| formula | system | functional | remark | result |
|---|---|---|---|---|
| am-InGaZnO₄ | O atom (bonded to 1 Ga and 3 Zn; 3.48 Å from the defect) at an O vacancy holding one H (charge +1; as H on metal; the missing O was bonded to 3 In and 1 Zn; nearest metals Zn at 2.1 Å, In at 2.1 Å, In at 2.6 Å, In at 2.8 Å and Ga at 3.0 Å) | HSE06 on r2SCAN geometries | such values missed their lab check; a learned potential made the glass; the structure isn't a minimum in HSE06 | ¹⁷O quadrupole coupling C_Q (eQV_zz/h) 2.77 MHz |
| alpha-quartz silicon(IV) oxide | silicon-site vacancy, N↑ − N↓ equivalent to 0 μB at q = 0 and 1 μB at q = -1, higher-lying local minimum at q = -1 | HSE06 | one charge is never the lowest (negative U) | acceptor level (1-/0) above Ev 4.40 eV; acceptor level (1-/0) below Ec 3.42 eV |
| (101̄0) surface of GaN with one NH₂ group bound to each outermost gallium atom and one hydrogen atom to each outermost nitrogen atom | Cl atom (in ClMoO2; bonded to Mo) of the adsorbed product of the step N-H* + MoO2Cl2 → N-MoO2Cl* + HCl, θ = 1.01 nm⁻² | r2SCAN ΔSCF on r2SCAN+rVV10 geometries | its lab check passed, but had no case like this; the product may have lower forms | Cl 2p3/2 XPS binding energy referred to the vacuum level of the surface before adsorption and calibrated to a single measured peak 202.53 eV |
| B1 hafnium(III) nitride | - | RPBE | not checked against measurements; the phonons aren't converged | total EPC strength λ 0.819; transport EPC constant λtr 1.10; logarithmically averaged phonon energy ħω_log 22.8 meV |
| PFO adsorbate on Rh(111) | - | r2SCAN+rVV10//rev-vdW-DF2 | the same calculation in rev-vdW-DF2 missed its lab check; the slab's lower magnetic state isn't used | E_f (vs. H₂O(g), PH₃(g), HF(g), H₂(g)) -2.82 eV |
| gaseous AsHI⁻ | singlet, anion of: hydridoiodoarsenic | ωB97X-D3(BJ) | - | harm. freq. (mode 1/3, ascending) 218 1/cm; harm. freq. (mode 2/3, ascending) 683 1/cm; harm. freq. (mode 3/3, ascending) 2163 1/cm |
| bcc W(110) with one surface W vacancy per cell | A = 114 Å² per surface cell | LAK + Boltzmann transport | the same calculation in r2SCAN missed its lab check | complement of the specularity parameter, 1 - p (0 for specular scattering) 0.412; Δρ·d per surface, thick-film limit, averaged over current directions 6.72 μΩ cm nm; thickness-normalised excess resistivity Δρ·d for one surface of a thick film, current in the [001] direction 8.16 μΩ cm nm; thickness-normalised excess resistivity Δρ·d for one surface of a thick film, current in the [11̄0] direction 5.28 μΩ cm nm; diffuse scattering cross-section per defect, σ_diff 43.6 Å²; surface-defect resistivity increase times thickness, referred to the clean surface, per 1 nm⁻² of defects 7.12 μΩ cm nm |
| HfO₂(1̄11) (monoclinic, fluorinated, F coverage 18.3 nm⁻²) | surface O atom (bonded to 3 Hf; 4.7 Å below the adsorbate-free surface's top heavy atom; one of 3 alike) beside intact adsorbed SiMe3Cl, θ = 0.76 nm⁻² | r2SCAN+rVV10 | the surface is metastable, as it has a lower form; a bond of the surface opens | shortest O–Hf bond length 2.04 Å; O-Hf bond length (max) 2.09 Å |
| superlattice of alternating rutile TiO₂ and GeO₂ layers in the (001) orientation | 1 and 3 cation planes in turn, stress-free, space group Cmmm, the ideal rutile cell's axes a ≤ b, single domain at 0 K and fixed strain | LDA | the same calculation in r2SCAN+rVV10 missed its lab check; undoped rutile TiO2 comes out much too soft | k value normal to the layers between fields of ±1 MV/cm 18.4; dielectric polarisation induced along the layer normal by a 1 MV cm⁻¹ field 1.54 μC cm⁻²; out-of-plane ESD at 1 MV/cm 0.77 J/cm³ |
| 2H-molybdenum(IV) sulfide | sulfur-site bromine | DD-RSH-CAM | - | nearest-neighbour Br–Mo distance, charge state 0 2.58 Å; magnitude of the Br displacement from its lattice site for defect charge 0 0.30 Å; nearest-neighbour Br–Mo distance, charge state -1 2.65 Å; magnitude of the Br displacement from its lattice site for defect charge -1 0.32 Å |
| reaction N2H4* → 2 NH2* on Mo(110) precovered with 1.7 PhEt per nm² | 1.75 nm² cell, PhEt: ethylbenzene | rev-vdW-DF2 | this method missed its lab check on clean surfaces' barriers; the search may have missed a lower arrangement of the layer; the clean surface's cell may differ in width | change in transition-state energy from the clean surface, with both energies relative to the gas 0.45 eV |
| the asymmetric 67° grain boundary (0 1 -3)/(-3 -2 3) in D023 Al3Zr | - | r2SCAN + Landauer transport | this method missed its lab check on pure metals' clean boundaries; a form of nearly equal energy has another resistance | AR 2.73 fΩ m²; average electron reflection coefficient, incident from the (0 1 3̄) grain 51.5 %; average electron reflection coefficient, incident from the (3̄ 2̄ 3) grain 54.8 %; Landauer conductance divided by cross-sectional area 0.1949 ×10¹⁵ S/m² |
| H_fcc/Ru(0001) at θ_H = 1 | N atom (in C5H9N2, which has no bond to the surface; bonded to 3 C; one of 2 alike) of reacted 1,3-dimethylimidazol-2-ylidene (turned into C5H9N2 (with H from the slab, with no bond to the surface)), θ = 0.99 nm⁻² | RPBE ΔSCF on r2SCAN+rVV10 geometries | not checked against measurements; other products may be lower; a charge-transfer final state, so the main line may lie higher | core-level N 1s binding-energy shift (relative to N bonded to 3 C in gaseous IMe, after adding the adsorbate-free surface's work function) 0.86 eV |
| AlN(10-10), with one OH on each top Al and one H on each top N, after replacing 2.2 OH per nm² by F | 0.93 nm^2 surface supercell | r2SCAN+rVV10 | the starting surface has a lower form | mean Bader charge of added F bonded to 1 Al -0.89 e; d(F-Al), mean for added F bonded to 1 Al 1.674 Å |
| La-substituted wurtzite Al₀.₆₇Sc₀.₃₃N (8.33% cation-site substitution) | zero stress, one Al₂₈Sc₁₆La₄N₄₈ special quasirandom structure (SQS), single-domain | HSE06 | not checked against measurements | C11 258 GPa; C12 136 GPa; C13 121 GPa; C33 211 GPa; C44 84 GPa |
| Al(CH3CH(CH2)CH3)(EtCp) adsorbed on Al/Ni-terminated NiAl(110) | - | rev-vdW-DF2 | this method missed its lab check | E_form (ref. Al(s), CH₄(g), H₂(g)) 7.94 eV |